Calculated properties

With r2SCAN+rVV10, we obtain for amorphous HfAlON (36.2 at.% Hf, 2.7 at.% Al, 30.6 at.% O and 30.6 at.% N) (remark: a learned potential made the glass) a harmonic vibrational heat capacity per unit mass at 500 K of 0.297 J/g·K and a harmonic vibrational heat capacity per unit mass at 600 K of 0.307 J/g·K. With DFT-HSE06, we obtain for substitutional phosphorus on the hafnium site in amorphous HfO (atomic ratio Hf:O = 33.3:66.7) (mean over sites) (remark: this method failed its lab check; a learned potential made the glass) an effective correlation energy U for charge state 0 of -2.02 eV. Calculations on amorphous C-B-N (35 at.% B and 9 at.% N, balance C, 2.720 g/cc) with r2SCAN+rVV10 (remark: a learned potential made the glass) yield a calculated pressure of 5.2 GPa. With r2SCAN+rVV10, we obtain for amorphous SiAlCaON (26.4 at.% Si, 7 at.% Al, 5.4 at.% Ca, 45.9 at.% O and 15.3 at.% N) (remark: a learned potential made the glass) a harmonic vibrational heat capacity per unit mass at 100 K of 0.238 J/g·K, a harmonic vibrational heat capacity per unit mass at 150 K of 0.393 J/g·K, a harmonic vibrational heat capacity per unit mass at 200 K of 0.526 J/g·K, a harmonic vibrational heat capacity per unit mass at 250 K of 0.636 J/g·K, a harmonic vibrational heat capacity per unit mass at room temperature of 0.728 J/g·K and a harmonic vibrational heat capacity per unit mass at 400 K of 0.863 J/g·K. Calculations on amorphous hafnium lanthanum silicon oxide (La/(Hf+La+Si) = 0.3, Si/(Hf+La+Si) = 0.14) with r2SCAN+rVV10 (remark: a learned potential made the glass) yield a density of 7.423 g cm⁻³, a Young's modulus of 115.514 GPa, a mean cation coordination number of 6.208, an average bond length of 2.197 Å and a formation energy per atom (E_form) of -3.659 eV/atom. With r2SCAN+rVV10, we obtain for amorphous Sn51Ga27Si12Zn10 oxide (remark: a learned potential made the glass) a Cahill minimum lattice thermal conductivity at room temperature of 1.0 W/(m·K), a Cahill–Pohl κ_min in the high-temperature limit of 1.2 W/(m·K), a vL of 5.38 km s⁻¹ and a transverse speed of sound of 2.87 km s⁻¹. With r2SCAN+rVV10, we obtain for amorphous Al50Hf33Y17 oxide (remark: a learned potential made the glass; this method failed its lab check; its conductivities tend to be low) an Allen–Feldman thermal conductivity κAF at T = 100 K of 0.383 W/(m·K), an Allen–Feldman thermal conductivity κAF at T = 150 K of 0.565 W/(m·K), an Allen–Feldman thermal conductivity κAF at T = 200 K of 0.708 W/(m·K), an Allen–Feldman thermal conductivity κAF at T = 250 K of 0.814 W/(m·K), an Allen–Feldman thermal conductivity κAF at T = 400 K of 0.993 W/(m·K) and an Allen–Feldman thermal conductivity κAF at T = 500 K of 1.05 W/(m·K). With DFT-HSE06, we obtain for substitutional iodine on the oxygen site in amorphous AlHfO (atomic ratio Al:Hf:O = 25:12.5:62.5) (remark: this method missed its lab check; a learned potential made the glass; only 2 of 6 sites gave a value) a trap level σ over sites (vertical transition 0 → -1, energies from Ev) of 0.47 eV. Calculations on amorphous IGZO (In:Zn:Ga = 38:36:26) with r2SCAN+rVV10 (remark: a learned potential made the glass) yield a Cahill minimum lattice thermal conductivity at room temperature of 0.95 W/(m·K), a Cahill–Pohl κ_min in the high-temperature limit of 1.1 W/(m·K), a vL of 5.14 km s⁻¹ and a transverse speed of sound of 2.60 km s⁻¹. Calculations on amorphous Hf60Si21Al19 oxide with r2SCAN+rVV10 (remark: a learned potential made the glass) yield a harmonic vibrational heat capacity per unit mass at 100 K of 0.135 J/g·K, a harmonic vibrational heat capacity per unit mass at 150 K of 0.205 J/g·K, a harmonic vibrational heat capacity per unit mass at 200 K of 0.262 J/g·K, a harmonic vibrational heat capacity per unit mass at 250 K of 0.307 J/g·K, a harmonic vibrational heat capacity per unit mass at room temperature of 0.341 J/g·K and a harmonic vibrational heat capacity per unit mass at 400 K of 0.389 J/g·K. With r2SCAN with HSE06's shift, we obtain for amorphous Al63Hf20Mg11Si6 oxynitride with 8% N (remark: a learned potential made the glass) a computed Tauc gap energy ET of 4.968 eV and a n(633 nm) of 1.821. Calculations on amorphous indium germanium zinc oxide (Ge/(In+Ge+Zn) = 0.22, Zn/(In+Ge+Zn) = 0.13) with r2SCAN+rVV10 (remark: a learned potential made the glass) yield a high-frequency dielectric constant of 4.13 and an ε(0) of 13.6. Calculations on amorphous As-Se-Sb (39 at.% Se and 18 at.% Sb, balance As) with r2SCAN+rVV10 (remark: a learned potential made the glass) yield a mean Born effective charge of arsenic of 0.42 e, a mean Born effective charge of antimony of 2.79 e and a mean Born effective charge of selenium of -1.78 e. With r2SCAN+rVV10, we obtain for amorphous Si0.203B0.456N0.342:H (21 at.% H, 2.786 g/cc) (remark: a learned potential made the glass; the glass is under strong stress) a high-frequency dielectric constant of 7.75 and an ε(0) of 13.2. Calculations on amorphous Sb45Ge18S31Se6 with r2SCAN with HSE06's shift (remark: a learned potential made the glass) yield a n(1550 nm) of 4.086. With r2SCAN+rVV10, we obtain for amorphous SiTeS (atomic ratio Si:Te:S = 25:50:25) (remark: a learned potential made the glass) an ε(0) of 10.8. Calculations on amorphous hafnium aluminum titanium oxide (Al/(Hf+Al+Ti) = 0.36, Ti/(Hf+Al+Ti) = 0.25) with r2SCAN+rVV10 (remark: a learned potential made the glass) yield a Cahill minimum lattice thermal conductivity at room temperature of 1.1 W/(m·K), a Cahill–Pohl κ_min in the high-temperature limit of 1.3 W/(m·K), a vL of 5.74 km s⁻¹ and a transverse speed of sound of 3.07 km s⁻¹. Calculations on amorphous Se-Sb-As-Te (31 at.% Sb, 12 at.% As and 5 at.% Te, balance Se) with r2SCAN+rVV10 (remark: a learned potential made the glass; its conductivities tend to be high) yield a Cahill minimum lattice thermal conductivity at room temperature of 0.25 W/(m·K), a Cahill–Pohl κ_min in the high-temperature limit of 0.25 W/(m·K), a vL of 2.18 km s⁻¹ and a transverse speed of sound of 1.15 km s⁻¹. With r2SCAN+rVV10, we obtain for amorphous Ge-Te-O (cation ratio Ge:Te = 10:90) (remark: a learned potential made the glass; this method failed its lab check; its conductivities tend to be low) an AF thermal conductivity at room temperature of 0.516 W/(m·K) and a thermal diffusivity at room temperature of 0.246 mm²/s. Calculations on the copper interstitial in amorphous TeO (atomic ratio Te:O = 33.3:66.7) (mean over sites) with DFT-HSE06 (remark: this method missed its lab check; a learned potential made the glass) yield a vertical charge transition level above the VBM, charge +2 to +1 of 3.11 eV, a vertical charge transition level below the CBM, charge +2 to +1 of 0.81 eV, a vertical charge transition level above the VBM, charge +1 to +2 of 0.19 eV, a vertical charge transition level below the CBM, charge +1 to +2 of 3.72 eV, a vertical charge transition level above the VBM, charge 0 to +1 of 0.56 eV and a vertical charge transition level below the CBM, charge 0 to +1 of 3.36 eV. Calculations on amorphous Sn-doped In2O3 (23 cation % Sn) with r2SCAN+rVV10 (remark: a learned potential made the glass) yield a mean Born effective charge of indium of 3.28 e, a mean Born effective charge of oxygen of -2.13 e and a mean Born effective charge of tin of 4.02 e. Calculations on amorphous Se-Ge-As-Si-S (31 at.% Ge, 14 at.% As, 14 at.% Si and 8.2 at.% S, balance Se) with r2SCAN+D3 (remark: a learned potential made the glass) yield a formation energy per atom (ΔEf) of -0.144 eV/atom. With a learned potential, we obtain for amorphous SiYON (27.5 at.% Si, 11.8 at.% Y, 36.4 at.% O and 24.3 at.% N) a density of 3.548 g cm⁻³, a number density of 77.855 atoms/nm³ and a mean cation coordination number of 4.755. Calculations on amorphous Te-Ga-Sb (15 at.% Ga and 13 at.% Sb, balance Te) with r2SCAN+rVV10 (remark: a learned potential made the glass; this method failed its lab check; its conductivities tend to be low) yield an Allen–Feldman thermal conductivity κAF at T = 600 K of 0.142 W/(m·K). With r2SCAN with HSE06's shift, we obtain for amorphous AlSiSrHfON (15.5 at.% Al, 11.4 at.% Si, 8.2 at.% Sr, 5.7 at.% Hf, 46.2 at.% O and 13 at.% N) (remark: a learned potential made the glass) a computed Tauc gap energy ET of 4.602 eV and a n(633 nm) of 1.788. Calculations on amorphous Fe-Nb-Si (20 at.% Nb and 15 at.% Si, balance Fe) with DFT-r2SCAN (remark: a learned potential made the glass; some cells are partly ordered) yield a harmonic vibrational heat capacity per unit mass at 500 K of 0.408 J/g·K and a harmonic vibrational heat capacity per unit mass at 600 K of 0.412 J/g·K. Calculations on amorphous SiON (37.3 at.% Si, 38.9 at.% O and 23.8 at.% N) with r2SCAN+rVV10 (remark: a learned potential made the glass; the cells have voids; this method failed its lab check; its conductivities tend to be low) yield an Allen–Feldman thermal conductivity κAF at T = 600 K of 1.40 W/(m·K). Calculations on amorphous Fe-B-Mo-Al (15 at.% B, 10 at.% Mo and 8 at.% Al, balance Fe) with DFT-r2SCAN (remark: a learned potential made the glass) yield a harmonic vibrational heat capacity per unit mass at 500 K of 0.464 J/g·K and a harmonic vibrational heat capacity per unit mass at 600 K of 0.471 J/g·K. With DFT-r2SCAN, we obtain for amorphous SiLaTiON (19.7 at.% Si, 16.1 at.% La, 3.5 at.% Ti, 40.6 at.% O and 20 at.% N) (remark: a learned potential made the glass) a formation energy per atom (ΔEf) of -2.652 eV/atom. Calculations on amorphous SiCN (atomic ratio Si:C:N = 44:24:32, 2.489 g/cc) with r2SCAN+rVV10 (remark: a learned potential made the glass) yield a harmonic vibrational heat capacity per unit mass at 500 K of 1.01 J/g·K and a harmonic vibrational heat capacity per unit mass at 600 K of 1.07 J/g·K. With r2SCAN+rVV10, we obtain for amorphous zirconium lanthanum titanium oxide (La/(Zr+La+Ti) = 0.27, Ti/(Zr+La+Ti) = 0.19) (remark: a learned potential made the glass) a density of 5.42 g cm⁻³. With r2SCAN+rVV10, we obtain for amorphous Si30Te50S20 (remark: a learned potential made the glass) a density of 3.85 g cm⁻³.